Calculated properties

Formula & Space group & Functional & Result & observed \\
\hline
Ba$_3$ThTl$_2$Pb$_6$ & P$\bar{3}$m1 & r2SCAN+rVV10 & ρ$_{calc}$ 9.09 g/cc; cohesive energy (E$_{coh}$) 3.53 eV/atom; Fermi-level density of states 0.112 per eV per atom & - \\
SmMnB$_4$ & Cmmm & r²SCAN & ρ$_{calc}$ 6.75 g/cc; Fermi-level density of states 0.179 per eV per atom & - \\
WOs$_2$Zn & Fm$\bar{3}$m & HSE06 & ρ$_{calc}$ 18.31 g/cc & - \\
ZnGa$_2$SnAs$_4$ & I$\bar{4}$ & r2SCAN+rVV10 & ρ$_{calc}$ 5.46 g/cc; decomposition energy ΔE$_d$ (compound minus competing phases) 3 meV atom⁻¹; cohesive energy (E$_{coh}$) 3.27 eV/atom & - \\
HfB2O5 & I41/amd & r²SCAN & ρ$_{calc}$ 5.34 g/cc; decomposition energy ΔE$_d$ (compound minus competing phases) 92 meV atom⁻¹; cohesive energy (E$_{coh}$) 7.05 eV/atom & - \\
Mg$_4$Ga$_2$SiB$_2$ & P$\bar{6}$m2 & r²SCAN & ρ$_{calc}$ 3.38 g/cc; decomposition energy ΔE$_d$ (compound minus competing phases) 155 meV atom⁻¹; cohesive energy (E$_{coh}$) 3.31 eV/atom; Fermi-level density of states 0.32 per eV per atom & - \\
GaAl$_2$F$_7$ & Pmc2$_1$ & r²SCAN & ρ$_{calc}$ 3.49 g/cc; decomposition energy ΔE$_d$ (compound minus competing phases) 33 meV atom⁻¹; cohesive energy (E$_{coh}$) 5.05 eV/atom & - \\
MgZn4InAlO8 & Pm & r²SCAN & ρ$_{calc}$ 5.34 g/cc; decomposition energy ΔE$_d$ (compound minus competing phases) 24 meV atom⁻¹; cohesive energy (E$_{coh}$) 4.54 eV/atom & - \\
1T'-molybdenum(IV) telluride & - & vdW-DF-cx & ρ$_{calc}$ 7.82 g/cc; decomposition energy ΔE$_d$ (compound minus competing phases) 15 meV atom⁻¹; Fermi-level density of states 0.33 per eV per atom & density 7.67 g/cm³ (β, monoclinic) \\
Ta2IrAl3 & P63/mmc & GGA-PBEsol & ρ$_{calc}$ 11.63 g/cc; decomposition energy ΔE$_d$ (compound minus competing phases) -48 meV atom⁻¹; Fermi-level density of states 0.54 per eV per atom & - \\
MgSc$_2$O$_4$ & Fd$\bar{3}$m & r²SCAN & ρ$_{calc}$ 3.54 g/cc; decomposition energy ΔE$_d$ (compound minus competing phases) 45 meV atom⁻¹; cohesive energy (E$_{coh}$) 6.58 eV/atom & - \\
BiCd2AlCl4 & I41/amd & r²SCAN & ρ$_{calc}$ 3.72 g/cc; decomposition energy ΔE$_d$ (compound minus competing phases) 52 meV atom⁻¹; cohesive energy (E$_{coh}$) 2.76 eV/atom & - \\
Rb2CuNbTe4 & Pca21 & r²SCAN & ρ$_{calc}$ 4.51 g/cc; decomposition energy ΔE$_d$ (compound minus competing phases) 17 meV atom⁻¹; cohesive energy (E$_{coh}$) 3.40 eV/atom & - \\
AlO$_2$H & R$\bar{3}$m & r²SCAN & ρ$_{calc}$ 3.27 g/cc; cohesive energy (E$_{coh}$) 5.37 eV/atom & AlO2H (diaspore, Pnma): density 3.44 g/cm³ (printed as specific gravity) \\
Heusler ScCo$_2$Sn & - & r²SCAN & ρ$_{calc}$ 7.78 g/cc; decomposition energy ΔE$_d$ (compound minus competing phases) -16 meV atom⁻¹; cohesive energy (E$_{coh}$) 4.55 eV/atom; Fermi-level density of states 0.26 per eV per atom & - \\
MnV$_2$N$_3$ & Cmcm & r²SCAN & ρ$_{calc}$ 6.30 g/cc; decomposition energy ΔE$_d$ (compound minus competing phases) 72 meV atom⁻¹; cohesive energy (E$_{coh}$) 5.52 eV/atom; Fermi-level density of states 0.12 per eV per atom & - \\
RaThHg2Pb2 & P-6m2 & GGA-PBEsol & ρ$_{calc}$ 11.06 g/cc; Fermi-level density of states 0.15 per eV per atom & - \\
Ba$_2$MnTiO$_6$ & Fm$\bar{3}$m & r2SCAN+U & ρ$_{calc}$ 6.38 g/cc; decomposition energy ΔE$_d$ (compound minus competing phases) 64 meV atom⁻¹ & - \\
Ti$_3$Ir$_2$PtBe$_6$ & Immm & r²SCAN & ρ$_{calc}$ 9.44 g/cc; decomposition energy ΔE$_d$ (compound minus competing phases) 105 meV atom⁻¹; cohesive energy (E$_{coh}$) 5.36 eV/atom; Fermi-level density of states 0.23 per eV per atom & - \\
NaPb$_4$LaSe$_6$ & I4$_1$/amd & r²SCAN & ρ$_{calc}$ 6.93 g/cc; decomposition energy ΔE$_d$ (compound minus competing phases) 7 meV atom⁻¹; cohesive energy (E$_{coh}$) 3.74 eV/atom & - \\
spinel ZnSc$_2$S$_4$ & - & r²SCAN & ρ$_{calc}$ 3.26 g/cc; decomposition energy ΔE$_d$ (compound minus competing phases) 3 meV atom⁻¹; cohesive energy (E$_{coh}$) 4.90 eV/atom & - \\
Ca$_4$Nd$_2$Pb$_2$CO & P4/mmm & revTPSS & ρ$_{calc}$ 6.03 g/cc; Fermi-level density of states 0.10 per eV per atom & - \\
V$_5$ReH$_3$ & Cm & r²SCAN & ρ$_{calc}$ 8.40 g/cc; decomposition energy ΔE$_d$ (compound minus competing phases) 79 meV atom⁻¹; cohesive energy (E$_{coh}$) 4.45 eV/atom; Fermi-level density of states 0.23 per eV per atom & - \\
bismuth telluride iodide & R$\bar{3}$m & r2SCAN+rVV10 & ρ$_{calc}$ 6.61 g/cc; decomposition energy ΔE$_d$ (compound minus competing phases) -26 meV atom⁻¹; cohesive energy (E$_{coh}$) 2.57 eV/atom & BiTeI (P3m1): density 6.91 g/cm³ (experimental density) \\